Task: estimate the GGA-PBEsol result for the band of the O-H stretch of weakly hydrogen-bonded OH bonded to Si (the highest in wavenumber of 3 such; one mode per cell) at the reacting site after the step O-H* + HfCp2Cl2 → O-Hf(C5H5)2Cl* + HCl on α-cristobalite SiO2(101) with 4.9 single silanols per nm² (1.6 nm² cell) (remark: such values missed their lab check in r2SCAN+rVV10; the product may have lower forms).
Answer: harmonic wavenumber 3642 cm-1